Calculated properties

r²SCAN run on near-interface N_O plus H in an a-Al2O3/a-InGaZnO4 stack, 0.6 Å from interface 2 on the amorphous InGaZnO4 side (remark: one site in one model; the passivant doesn't stay bonded at the defect; this method missed its lab check) finished: O-H bond length (charge state +6) = 0.969 Å, harmonic O-H stretch wavenumber (charge state +6) = 3685 cm-1, anharmonic O-H stretch wavenumber (charge state +6) = 3493 cm-1, harmonic O-D stretch wavenumber (charge state +6) = 2683 cm-1, anharmonic O-D stretch wavenumber (charge state +6) = 2580 cm-1
r2SCAN+rVV10 run on O dangling bond (backed by one Si) with added H near the interface of amorphous SiO2 on monolayer MoS2, 3.4 Å from interface 2 on the amorphous SiO2 side (remark: one site in one model; this method missed its lab check) finished: O-H bond length (charge state 0) = 0.961 Å, harmonic O-H stretch wavenumber (charge state 0) = 3840 cm-1, anharmonic O-H stretch wavenumber (charge state 0) = 3673 cm-1, harmonic O-D stretch wavenumber (charge state 0) = 2795 cm-1, anharmonic O-D stretch wavenumber (charge state 0) = 2706 cm-1
r2SCAN+rVV10 run on O dangling bond (backed by three Hf) with added H near the interface of amorphous HfO2 on monolayer WS2, 1.9 Å from interface 1 on the amorphous HfO2 side (remark: one site in one model; this method missed its lab check) finished: O-H bond length (charge state 0) = 0.973 Å, harmonic O-H stretch wavenumber (charge state 0) = 3638 cm-1, anharmonic O-H stretch wavenumber (charge state 0) = 3450 cm-1, harmonic O-D stretch wavenumber (charge state 0) = 2649 cm-1, anharmonic O-D stretch wavenumber (charge state 0) = 2549 cm-1
r²SCAN run on regular As-As bond with added H and OH near the interface of Al2O3 on As-terminated In0.5Ga0.5As(001), interface 1 (Al2O3 on the upper As-terminated In0.5Ga0.5As(001) face), 1.2 Å into the In0.5Ga0.5As (remark: one site in one model; this method missed its lab check) finished: O-H bond length (charge state 0) = 0.969 Å, harmonic O-H stretch wavenumber (charge state 0) = 3558 cm-1, anharmonic O-H stretch wavenumber (charge state 0) = 3299 cm-1, harmonic O-D stretch wavenumber (charge state 0) = 2590 cm-1, anharmonic O-D stretch wavenumber (charge state 0) = 2453 cm-1
r2SCAN+rVV10 run on an O vacancy with added H near the interface of amorphous HfO2 on monolayer MoS2, 1.1 Å into the amorphous HfO2 from interface 1 (remark: one site in one model; the passivant doesn't stay bonded at the defect; this method missed its lab check) finished: O-H bond length (charge state +3) = 1.013 Å, harmonic O-H stretch wavenumber (charge state +3) = 2769 cm-1, harmonic O-D stretch wavenumber (charge state +3) = 2016 cm-1, anharmonic O-D stretch wavenumber (charge state +3) = 1733 cm-1